Compound; Symmetry; Method; Result
rhombohedral MgO₃Os; R3̄, rhombohedral; DFT-PBEsol; "DOS near E_F (about ±0.2 eV) 0.501 states/eV per atom; electron spin polarization in an energy window around E_F 44.10 %; maximum atom-resolved spin moment 0.530 μ_B"
CTlZr₂ MAX phase; -; revTPSS; DOS near E_F (about ±0.2 eV) 0.287 states/eV per atom
orthorhombic Cd₂MgSe₃; Cmc2₁, orthorhombic; DFT-r2SCAN; "mass density 4.809 g/cc; ⟨d_NN⟩ 2.601 Å; unit-cell parameter a 4.303 Å; b-axis lattice constant 22.30 Å; lattice parameter c 6.995 Å; average distance from the Se site to its 4 nearest neighbors 2.630 Å"
cubic O₆PbSn₂Sr; Fm3̄m, cubic; DFT-r2SCAN; "mass density 7.713 g/cc; ⟨d_NN⟩ 2.206 Å; unit-cell parameter a 8.148 Å; average distance from the Pb site to its 12 nearest neighbors 2.881 Å"